Simulation summary

α-Al2O3, Mg at the Al position, charge -1, C3 symmetry, atom: the defect's Mg, with 6 O as neighbours
functional: r²SCAN
largest principal self-force constant with all other atoms frozen: 18.0 eV/Å²
second-largest eigenvalue of the single-atom Hessian (all other atoms frozen): 17.9 eV/Å²
lowest eigenvalue of the single-atom Hessian (all other atoms frozen): 14.3 eV/Å²

subsurface interstitial F under the stepped Rh(211) surface, the most weakly bound atom of an adsorbed layer of 5.6 F atoms/nm² (4 per cell), with the others left on the surface, most stable site 2.15 to 4.3 Å deep
functional: BEEF-vdW on rescaled rev-vdW-DF2 geometries
remark: the same calculation in rev-vdW-DF2 missed its lab check on pure metals
energy referenced to fluorine adsorbed on the surface: 4.46 eV

cubic Au [Fm-3m], freestanding 0.71-nm-thick (111)-oriented thin film, 3 layers of atoms, upper face decorated with ordered fluorine adatoms at an areal density of 6.8 nm⁻²
functional: PBEsol + non-self-consistent spin-orbit coupling on rescaled r2SCAN geometries
DOS at E_F per conductor atom: 0.312 states/(eV atom)

bare GaN(10-10), band of the antisymmetric deformation of CH3 bonded to N (the higher in wavenumber of 2 such; 2 modes per cell) at the reacting site after the step SiMe3(NMe2) → SiMe3* + NMe2*, simulation cell of 1.0 nm²
functional: r2SCAN+rVV10
remark: not checked against measurements; the product may have lower forms
integrated IR absorption intensity per cell, polarised along the surface normal: 0.9 km/mol

the reaction SiH3Cl* → SiH2Cl* + H* on Si-terminated TaSi2(10-12) precovered with 6.5 I per nm², 1.53 nm² cell
functional: r2SCAN+rVV10//rev-vdW-DF2
remark: the same calculation in rev-vdW-DF2 missed its lab check on clean surfaces' barriers; the surface itself rearranges; an adsorbed state may be short-lived; the barrier may be far too high, as the path may not begin at the reactant's lowest pose; the layer rearranges into a higher form than its reference, and a lower one may exist; the search may have missed a lower arrangement of the layer; getting through the layer probably has a higher barrier; the top lies below the separated reactants or products
E_a from the adsorbed reactant: 0.89 eV
reverse reaction barrier with respect to separately adsorbed products: -0.11 eV

Si0.5Ge0.5(100)-(2×1) bearing one H on each dimer atom, following adsorption of 3.3 HF per square nanometre, cell area 1.23 nm²
functional: r2SCAN+rVV10
remark: a rebuilt layer, which a real surface needn't reach; one random arrangement of the alloy; this method missed its lab check on level shifts
surface-modification-induced change in vacuum level relative to the electrostatic potential at the slab center: 0.50 eV

HfO2 [Pca21], N on O's site next to Sc on Hf's site, charge +3, spin 1/2, on the O site with 3 Hf at a mean 2.10 Å, about C1 symmetry, nucleus: N with 2 O at 1.34 to 1.35 Å, 1 Sc at 2.29 Å and 1 Hf at 2.30 Å, part of the defect and with the most spin
functional: r2SCAN on HSE06 geometries
remark: the electron may be partly the host's own
¹⁴N nuclear quadrupole coupling constant: 4.68 MHz
atomic spin population (Voronoi partitioning): 0.549 electrons

O_Te + O_Te defect pair, side by side in one Te plane, in free-standing 1L 2H-MoTe2
functional: HSE06
remark: the spin is unsure; may be a broken-symmetry spin state; such sites, shapes and spins missed their lab check
μ_spin, net, at charge -2: 2 μB